First-principles data

Within HSE06 hybrid DFT, the (100) facet of Sc5SbSe5 (C2/m, #12) (11.5 Å thick film) is found to have a near-Fermi-level density of states (DOS, window half-width ≈ 0.2 eV) of 0.371 states/eV per atom.

Sc5As4Se (I4/m, #87) was studied in GGA-PBEsol, where its near-Fermi-level density of states (DOS, window half-width ≈ 0.2 eV) equals 0.218 states/eV per atom, its Hill-averaged shear modulus GH equals 60.58 GPa, its isotropic Young's modulus in the Voigt–Reuss–Hill (VRH) scheme equals 149.3 GPa, its C11 equals 199.4 GPa, its C12 equals 47.92 GPa and its C13 equals 30.88 GPa.

Within r2SCAN meta-GGA, the (001) facet of IrInO4 (iridium indium oxide) (P21/c, #14) (7.8 Å thick film) is found to have a mean nearest-neighbour distance of 1.941 angstrom, a film thickness t from the outermost nuclear positions of 6.970 angstrom and a minimum distance between any two atoms of 1.832 angstrom.

A bromine atom occupying a selenium lattice site (Br_Se) in SnCdCu2S2Se2 (C2, #5) (1-in-8 replacement) was studied in HSE06 hybrid DFT (remark: doubtful), where its calculated largest energy gap near the Fermi level equals 0.472 eV.